Simulation summary

We ran r2SCAN on Ba2TiO4 [P21/c] (at 300 K) and found that its phonon thermal conductivity (κ_ph) is 1.3 W/mK, its lattice thermal conductivity κ_pure of isotopically pure material is 1.3 W/mK, its κ_lat (grain size 100 nm) is 1.1 W/mK, its thermal diffusivity due to phonons is 0.65 mm²/s, its volumetric heat capacity at constant volume is 1.92 MJ/(m³ K) and its heat-capacity-weighted mean anharmonic linewidth relative to frequency (%) is 4.9.
We ran r2SCAN on B11 TiCu (absolute temperature 600 K) (remark: metallic, and in good metals electrons carry most of the heat; by r2SCAN, their part is 39 W/(m K) at 300 K; the lattice part leaves out scattering by electrons, so may be too high) and found that its phonon thermal conductivity (κ_ph) is 5.2 W/mK, its lattice thermal conductivity κ_pure of isotopically pure material is 5.2 W/mK, its κ_lat (grain size 100 nm) is 4.3 W/mK, its thermal diffusivity due to phonons is 1.8 mm²/s, its volumetric heat capacity at constant volume is 2.88 MJ/(m³ K) and its heat-capacity-weighted mean anharmonic linewidth relative to frequency (%) is 2.5.